{"formula": "bare Cu(111) versus amorphous SiO2 with 4.1 F per nm²", "case": "initial uptake of (cyclopentadienyl)tris(dimethylamido)hafnium with no inhibitor, under 10 Pa of precursor", "xc": "transition-state theory on optB88-vdW//r²SCAN+rVV10 (no better than guessing on published processes)", "remark": "r2SCAN+rVV10 missed its lab check on sticking probabilities; first steps on ideal surfaces, not a film's selectivity; one patch of a glass that a learned potential made; the limits are for a further step that takes 1 s or no time; the slab has a lower form; this approach missed its lab check on selectivity; uptake on Cu(111) may be too high", "lower limit of log10 of the uptake rate on Cu(111) over that on fluorinated SiO2 (150 °C)": -0.1, "lower limit of log10 of the uptake rate on Cu(111) over that on fluorinated SiO2 (250 °C)": -0.6, "lower limit of log10 of the uptake rate on Cu(111) over that on fluorinated SiO2 (350 °C)": -0.7, "upper limit of log10 of the uptake rate on Cu(111) over that on fluorinated SiO2 (150 °C)": 1.7, "upper limit of log10 of the uptake rate on Cu(111) over that on fluorinated SiO2 (250 °C)": 4.9, "upper limit of log10 of the uptake rate on Cu(111) over that on fluorinated SiO2 (350 °C)": 6.7}